Computed values

Q: What does rev-vdW-DF2 give for the elementary step HCOOH* → COOH* + H* on CH2CHCH2-covered Mo(321) with 2.7 preadsorbed CH2CHCH2 per nm² (slab area 1.11 × 10⁻¹⁴ cm² per cell) (remark: this method missed its lab check on clean surfaces' barriers; the barrier may be too high, as the path starts above the reactants' lowest state)?
A: The activation barrier from the adsorbed reactant is 0.59 eV, the reverse activation barrier from the separately adsorbed products is 1.12 eV and the energy of the transition state less that on the clean surface, both relative to the gas is 0.41 eV.

Q: What does LAK on r2SCAN geometries give for a Ga atom (neighbours O at 1.87, 1.89, 1.95 and 2.20 Å; H at 1.62 Å; nearest metal Zn at 3.03 Å; 1.62 Å from the defect) at an O vacancy holding one H (charge -1; as H on metal; the missing O was bonded to 1 In, 1 Ga and 2 Zn; nearest metals Ga at 1.8 Å, Zn at 1.8 Å, In at 2.4 Å, Zn at 2.4 Å and Ga at 2.6 Å) in a-In–Ga–Zn–O with cation ratio In:Ga:Zn = 3:2:1 (remark: such values missed their lab check; a learned potential made the glass; it may ionize in a larger cell; metals trap two of the electrons, and in HSE06 such forms are almost never as stable as charge +1)?
A: The quadrupole coupling C_Q of ⁷¹Ga is 10.1 MHz and the field-gradient asymmetry η is 0.64.

Task: estimate the r2SCAN+rVV10 result for one NH3 molecule in amorphous As2Se3 (at one cell's bottleneck, centred 1.48 Å from the nearest atom of the undisturbed glass, closest contact H to Se 2.31 Å) (remark: not checked against measurements; a learned potential made the glass; one of the path's saddles is unconfirmed, so the barrier may be too low; a lower path may be missing).
Answer: barrier to permeation (highest point of the easiest path through the glass, relative to the free gas) 0.57 eV, barrier to diffusion (highest point of the easiest path through the glass, relative to the lowest site) 1.13 eV and zero-point correction to the barrier to permeation 0.06 eV

Task: estimate the r2SCAN+rVV10 result for a single W adatom on Al(111) with Pt in a quarter of its top layer (remark: the adatom is metastable, as it's lower once it enters or rearranges the surface; the added element's arrangement is assumed).
Answer: energy change on exchange with a surface atom -2.893 eV

Task: estimate the HSE06 result for Mo on Ge's site in rutile GeO2 (space group P42/mnm) (charge 0, spin 1, about D2h symmetry, nucleus: Ge with 6 O at 1.88 to 1.90 Å, 3.45 Å from the atom with the most spin, mean of 4 alike) (remark: the isotropic part lacks core polarization).
Answer: principal ⁷³Ge hyperfine value (smallest in size) -4.74 MHz, principal ⁷³Ge hyperfine value (middle in size) -4.74 MHz and principal ⁷³Ge hyperfine value (largest in size) -5.30 MHz

Q: What does PW6B95-D3(BJ)//ωB97X-D3(BJ) give for the protonolysis reaction RhCl3(g) + H2O2(g) → Rh(OOH)Cl2(g) + HCl(g) (remark: the same calculation in ωB97M-V missed its lab check on transition metals' reaction enthalpies; a ground state's spin is unsure)?
A: The reaction enthalpy at 298 K is -5.7 kJ/mol.

Task: estimate the ωB97M-V/SMD//B3LYP-D4 result for Si-Si bond cleavage in Si(SiH3)F2-SiH3 (a cluster model of silicon) by HF2⁻ in aqueous solution (extra explicit waters: 4, etchant: 1 M, mechanism: associative) (remark: this method missed its lab check; no saddle was found, so a constrained structure stands in for it).
Answer: electronic energy of the first transition state relative to the separated reactants (Si-F forms) -21.8 kJ/mol

Task: estimate the optB88-vdW on rev-vdW-DF2 geometries result for an ordered monolayer of C6H6O (R-OH → RO* + ½ H2, R = phenyl) on bare Au(111) (4.58 molecules per nm², 2 per cell) (remark: this kind of calculation missed its lab check; such changes were mostly too negative; noisy by about 0.05 eV; without the herringbone reconstruction).
Answer: change in work function on coating -0.58 eV

Q: What does r2SCAN on HSE06 geometries give for the B_{C}-S_{C} complex in diamond (C) (charge 0, spin 1/2, about Cs symmetry, nucleus: C with 4 C at 1.52 to 1.55 Å, 3.92 Å from the atom with the most spin, mean of 2 alike) (remark: in a test radical the isotropic part was over 25% off the all-electron value)?
A: The isotropic ¹³C hyperfine coupling a is 25.7 MHz and the axial ¹³C hyperfine coupling b (A∥ = a + 2b) is 1.45 MHz.

Q: What does PBE0-D3(BJ)/SMD//B3LYP-D4 give for the aqueous cleavage of the Si-O bond of SiH(SiH3)2-OH (a cluster model of silicon) by water (3 further explicit waters, in pure water, associative path) (remark: this method missed its lab check; the change with temperature is unreliable)?
A: The log10 of the Eyring rate per bond in s⁻¹ (80 °C, in pure water) is -1.8 and the log10 of the Eyring rate per bond in s⁻¹ (160 °C, in pure water) is -0.8.

Q: What does r2SCAN + a Boltzmann size-effect model give for Ni3Sn4 (space group #12) ((011) surface orientation, [01-1] transport direction, no grain boundaries, purely diffuse surface scattering) (remark: not checked against measurements; its bulk resistivity comes from a calculation that missed its lab check)?
A: The square-wire resistivity at 295 K (5 nm wide) is 41.8 μΩ cm, the square-wire resistivity at 295 K (10 nm wide) is 26.5 μΩ cm and the square-wire resistivity at 295 K (20 nm wide) is 18.9 μΩ cm.

Q: What does LAK on r2SCAN geometries give for a Zn atom (bonded to 4 O; 3.97 Å from the defect) at an O vacancy holding one H (charge -1; as H on metal; the missing O was bonded to 2 In, 1 Ga and 1 Zn; nearest metals In at 1.8 Å, In at 2.2 Å, Ga at 2.4 Å, Zn at 2.8 Å and Zn at 3.4 Å) in a-In–Ga–Zn–O with cation ratio In:Ga:Zn = 2:1:3 (remark: such values missed their lab check; a learned potential made the glass; it may ionize in a larger cell; metals trap two of the electrons, and in HSE06 such forms are almost never as stable as charge +1; includes a lasting rearrangement of the glass)?
A: The quadrupole coupling C_Q of ⁶⁷Zn is -21.4 MHz.